DFT results

crystal; space group; theory; E_f [eV atom⁻¹]
ordered Ba0.5Sr0.25Ca0.25; Cmmm; AM05; 0.00